First-principles data

LDA predicts that neutral germanium on the tellurium site (GeTe) (site 10 of 10) in monoclinic Ge4Bi3InTe10 (Pm) (36-atom cell) (remark: doubtful: the average over energy may be far from the value at the Fermi level itself, and can even change the other way) has a density of states within about 0.4 eV of the Fermi level of 0.301 states/eV per atom.
HISS gives tetragonal Ag5La4Ca(1 1 0) surface (P4/mmm) (7.8 Å film) (remark: doubtful: it includes the strain energy of another functional's geometry) a surface energy of 0.8 J/m².